Within r2SCAN+rVV10, K3TaSe4 (Pnma) is found to have a principal EFG component V_zz at the Ta site of -3.01 ×10²¹ V/m², an EFG asymmetry (Ta) of 0.82, a magnitude of C_Q(Ta) of 231 MHz and a highest nuclear quadrupole resonance frequency of tantalum of 46.0 MHz.
Within DFT-r2SCAN, aluminum monoxycarbide (Al2CO) (I-42d) is found to have a principal EFG component V_zz at the O site of 1.51 ×10²¹ V/m², an EFG asymmetry (O) of 0.00, a magnitude of C_Q(O) of 0.935 MHz and a highest nuclear quadrupole resonance frequency of oxygen of 0.281 MHz.